crystal	space group	case	method	result
Cr₂IrAl₂B₂	Cmmm, orthorhombic	iridium-193 Mössbauer spectra	DFT-r2SCAN	δIS (Ir, rel. to Ir metal) -0.35 mm/s
La₂Rh₃IrGe₄	P-4m2, tetragonal	iridium-193 Mössbauer spectra	DFT-r2SCAN	δIS (Ir, rel. to Ir metal) -0.45 mm/s
ZrIrGa	Pnma, orthorhombic	iridium-193 Mössbauer spectra	DFT-r2SCAN	δIS (Ir, rel. to Ir metal) 1.36 mm/s
LaNb2Ir2	I4/mmm	193Ir Mössbauer spectrum	DFT-r2SCAN	δIS (Ir, rel. to Ir metal) 2.74 mm/s
BaLaIrO₆	P312, trigonal	iridium-193 Mössbauer spectra	DFT-r2SCAN	δIS (Ir, rel. to Ir metal) 1.48 mm/s
Ba₃IrPt	R-3m, rhombohedral	iridium-193 Mössbauer spectra	r²SCAN+rVV10	δIS (Ir, rel. to Ir metal) 2.17 mm/s
CoNiIr₂	C2/m, monoclinic	iridium-193 Mössbauer spectra	DFT-r2SCAN	δIS (Ir, rel. to Ir metal) 0.68 mm/s
Ca₂IrPtZn	Imm2, orthorhombic	iridium-193 Mössbauer spectra	DFT-r2SCAN	δIS (Ir, rel. to Ir metal) 1.17 mm/s
CeIrI	P-3m1	193Ir Mössbauer spectrum	r²SCAN+rVV10	δIS (Ir, rel. to Ir metal) 2.32 mm/s
Ir₂Sn₃	C2/c, monoclinic	iridium-193 Mössbauer spectra	DFT-r2SCAN	δIS (Ir, rel. to Ir metal) -0.28 mm/s
BaIrSn₅	P4/mmm, tetragonal	iridium-193 Mössbauer spectra	DFT-r2SCAN	δIS (Ir, rel. to Ir metal) -0.97 mm/s
MgHfRuIr	F-43m, cubic	iridium-193 Mössbauer spectra	DFT-r2SCAN	δIS (Ir, rel. to Ir metal) 0.76 mm/s; electric quadrupole splitting at the iridium nucleus 0.00 mm/s
YIrB₄	I4/mmm, tetragonal	iridium-193 Mössbauer spectra	DFT-r2SCAN	δIS (Ir, rel. to Ir metal) 0.71 mm/s
NiIrSi2	Pmm2	193Ir Mössbauer spectrum	DFT-r2SCAN	δIS (Ir, rel. to Ir metal) -0.23 mm/s
La₆Ir₂O	P2₁/c, monoclinic	iridium-193 Mössbauer spectra	DFT-r2SCAN	δIS (Ir, rel. to Ir metal) 2.77 mm/s
Ti₅IrGa₂	I4/mmm, tetragonal	iridium-193 Mössbauer spectra	DFT-r2SCAN	δIS (Ir, rel. to Ir metal) 1.87 mm/s